a-Al<sub>2</sub>O<sub>3</sub> with an OH site density of 7.2 sites/nm², MoCl5 adsorbed on a full inhibitor layer of butanoic acid (bound by nPrCOOH + OH* → C4H7O2* + H2O; 4.5 per nm²), less one molecule per cell,, 1.11 nm² surface unit cell
functional: transition-state theory on HSE06-D3(BJ)//r2SCAN+rVV10
remark: not checked against measurements; one patch of a glass that a learned potential made; the reference layer relaxed to a lower form; the slab has a lower form; with estimated vibrations
Arrhenius E<sub>a</sub> for molecular desorption at 400 °C: 1.47 eV
decadic logarithm of the molecular desorption rate constant in s⁻¹ at 250 °C: 3.0
decadic logarithm of the molecular desorption rate constant in s⁻¹ at 400 °C: 6.2
decadic logarithm of the molecular desorption rate constant in s⁻¹ at 550 °C: 8.1